Relaxed structures from a DFT study of B on Ta's site in Ta2O5 (C2/c)

They can include metastable forms and reference structures, such as a clean host or a free molecule. Learned potentials proposed many of the starting structures, and made any amorphous part.

A periodic cell (BO50Ta19), relaxed in r2SCAN with forces of up to 0.33 eV/Å left:
70
Lattice="6.4114 -7.3006 0.0282 -7.7548 -2.4335 5.341 -5.068 -7.3006 -5.3974" pbc="T T T"
Ta -0.616 -13.435 -4.122
Ta -3.615 -10.945 -4.085
O -5.219 -6.582 -3.867
O -1.747 -14.934 -3.39
O -1.785 -10.124 -3.424
B -4.068 -5.963 -3.232
O -4.289 -9.452 -2.918
O -0.8 -12.414 -2.573
O 1.975 -11.974 -2.64
O -7.171 -10.023 -2.579
O -0.889 -7.541 -2.619
O -3.314 -11.776 -2.087
O -3.455 -6.803 -2.11
O 3.136 -9.391 -2.038
Ta -1.371 -10.851 -1.545
Ta -7.853 -8.523 -1.514
Ta -1.492 -6.076 -1.484
O -6.096 -7.788 -1.406
O 0.299 -5.386 -1.414
Ta -4.166 -13.222 -1.314
O -6.015 -12.804 -1.303
O 0.345 -10.126 -1.344
Ta -4.318 -8.502 -1.341
Ta 2.121 -10.883 -1.193
Ta 2.094 -6.049 -1.234
O -8.791 -11.878 -0.83
O -2.468 -9.355 -0.801
O -2.546 -14.281 -0.692
O -2.459 -4.493 -0.7
O 3.984 -6.963 -0.648
O 1.387 -2.813 -0.303
O -4.977 -9.999 -0.211
O 1.444 -7.546 -0.123
O -4.985 -5.084 -0.12
O -7.838 -14.371 0.087
O -1.494 -11.849 0.051
O -7.844 -9.432 0.09
O -1.486 -7.034 0.059
O -1.437 -2.162 0.116
O -10.311 -10.388 0.486
O -4.003 -12.543 0.624
O -3.953 -7.658 0.609
O 2.463 -5.208 0.671
O -3.946 -2.758 0.689
Ta -8.612 -10.925 1.12
O -10.758 -8.059 1.115
Ta -8.489 -6.006 1.14
Ta -2.153 -8.564 1.205
O -6.766 -6.811 1.247
Ta -2.094 -3.696 1.235
O -6.77 -11.682 1.254
O -0.342 -9.227 1.28
O -0.323 -4.389 1.336
Ta -5.051 -10.961 1.38
Ta 1.42 -8.518 1.449
Ta -4.983 -6.1 1.408
O -3.134 -10.095 1.942
O -9.659 -7.515 1.915
O -3.078 -5.245 1.951
O -5.644 -9.486 2.537
O -5.61 -4.638 2.5
O 0.767 -7.085 2.635
O -2.094 -7.6 2.757
O -8.511 -5.142 2.759
O -4.602 -6.999 3.325
O -4.622 -2.095 3.322
Ta -2.797 -10.938 3.909
Ta -2.759 -6.104 3.91
O -1.031 -10.21 3.978
Ta -5.673 -3.608 4.092

A periodic cell (BO50Ta19, charge +2), relaxed in r2SCAN with forces of up to 0.43 eV/Å left:
70
Lattice="6.4114 -7.3006 0.0282 -7.7548 -2.4335 5.341 -5.068 -7.3006 -5.3974" pbc="T T T"
Ta -0.686 -13.397 -4.126
Ta -3.626 -10.918 -4.058
O -5.311 -6.636 -3.759
O -1.763 -14.921 -3.383
O -1.787 -10.052 -3.425
B -4.207 -6.09 -3.075
O -4.319 -9.452 -2.894
O 2.13 -12.006 -2.77
O -0.83 -12.376 -2.59
O -7.188 -10.007 -2.581
O -0.889 -7.584 -2.604
O -3.309 -11.738 -2.104
O -3.501 -6.848 -2.056
O 3.16 -9.4 -2.018
Ta -1.372 -10.842 -1.501
Ta -7.863 -8.509 -1.5
Ta -1.45 -6.062 -1.501
Ta -4.187 -13.187 -1.358
O 0.375 -10.171 -1.362
O 0.319 -5.37 -1.397
O -6.049 -12.761 -1.321
Ta -4.335 -8.556 -1.301
O -6.11 -7.815 -1.335
Ta 2.115 -6.037 -1.256
Ta 2.155 -10.918 -1.243
O -2.477 -9.351 -0.758
O -2.584 -14.284 -0.713
O -8.897 -11.777 -0.719
O 3.986 -6.945 -0.663
O -2.439 -4.505 -0.718
O -4.988 -10.06 -0.204
O -4.96 -5.117 -0.185
O 1.451 -2.573 -0.17
O 1.445 -7.529 -0.147
O -1.501 -11.875 0.046
O -7.846 -14.333 0.08
O -7.921 -9.464 0.105
O -1.482 -7.027 0.072
O -1.416 -2.145 0.126
O -4.021 -12.591 0.621
O -3.967 -7.667 0.635
O -3.942 -2.757 0.638
O -10.473 -9.854 0.687
O 2.456 -5.165 0.65
O -10.76 -8.598 0.945
Ta -8.508 -6.058 1.146
Ta -8.408 -11.017 1.183
Ta -2.1 -8.516 1.211
O -6.75 -6.792 1.241
Ta -2.102 -3.665 1.229
O -0.327 -9.22 1.296
O -0.323 -4.361 1.307
O -6.708 -11.713 1.361
Ta -4.917 -10.941 1.418
Ta 1.444 -8.496 1.414
Ta -4.962 -6.135 1.35
O -3.119 -10.091 1.935
O -9.481 -7.66 1.906
O -3.134 -5.194 1.977
O -5.686 -4.578 2.416
O -5.629 -9.472 2.516
O 0.758 -7.059 2.608
O -8.536 -5.142 2.743
O -2.132 -7.557 2.784
O -4.639 -6.925 3.323
O -4.624 -2.08 3.314
Ta -2.766 -10.925 3.927
Ta -2.786 -6.067 3.902
Ta -5.653 -3.622 3.938
O -1.006 -10.181 3.982
